| crystal | system | method | remark | Sb 3d XPS chemical shift vs. Sb on the Ge site (q = +1) [eV] | initial-state contribution to the Sb 3d core-level shift relative to substitutional Sb on the Ge site in charge state +1 [eV] | Sb 3d XPS shift due to final-state effects (referenced to antimony substituting for germanium in the +1 charge state) [eV] |
|---|---|---|---|---|---|---|
| rutile GeO2 | Sb atom occupying a Ge lattice site complexed with an As atom occupying a Ge lattice site (SbGe–AsGe), charge 0, atom: Sb with 6 O at 1.91 to 1.97 Å, part of the defect | r2SCAN ΔSCF | such values missed their lab check, which had only other elements | -0.74 | -0.64 | -0.10 |